Task: estimate the r²SCAN result for Sc₂GeAs (Cmcm).
Answer: room-temperature resistivity 35.0 μΩ cm

Q: What does GGA-PBEsol give for CrRh2Te4 (C2/m)?
A: The room-temperature resistivity is 85.0 μΩ cm.
When CrRh2Te4 (C2/m) is measured, the resistivity is 1000 μΩ cm (Cr3S4 type, 298 K).

Q: What does r²SCAN give for Y₂Ni₂Sn (Immm)?
A: The room-temperature resistivity is 37.0 μΩ cm.

Q: What does GGA-PBEsol give for MnRh₄In₃ (P4/mmm)?
A: The room-temperature resistivity is 6.8 μΩ cm.

Q: What does r²SCAN give for Hf2AlN MAX phase (P63/mmc)?
A: The room-temperature resistivity is 18.0 μΩ cm.

Task: estimate the r²SCAN result for Pt₂CuAl (P4/mmm).
Answer: room-temperature resistivity 11.0 μΩ cm

Q: What does r²SCAN give for Sr2AgAl3 (Cm)?
A: The room-temperature resistivity is 49.0 μΩ cm.

Q: What does r²SCAN give for CaNi₂Si (P6₃/mmc)?
A: The room-temperature resistivity is 12.0 μΩ cm.

Task: estimate the PBEsol + SOC result for Ti3SnC2 MAX phase (P63/mmc).
Answer: room-temperature resistivity 14.0 μΩ cm

Task: estimate the PBEsol + SOC result for Sc₂AsTe (P6₃/mmc).
Answer: room-temperature resistivity 25.0 μΩ cm

Task: estimate the r²SCAN result for BaRu2Ge2 (Fddd).
Answer: room-temperature resistivity 71.0 μΩ cm

Q: What does r²SCAN give for Co2PdTe4 (Fd-3m)?
A: The room-temperature resistivity is 49.0 μΩ cm.

Q: What does r²SCAN give for ZrTc₂ (P6₃/mmc)?
A: The room-temperature resistivity is 89.0 μΩ cm.

Task: estimate the r²SCAN result for ordered SrMg₀.₅Zn₃.₅ (P4̄m2).
Answer: room-temperature resistivity 21.0 μΩ cm

Task: estimate the r²SCAN result for Sr₂N (R3̄m).
Answer: room-temperature resistivity 8.5 μΩ cm

Task: estimate the r²SCAN result for Pd₃In (Pm3̄m).
Answer: room-temperature resistivity 10.0 μΩ cm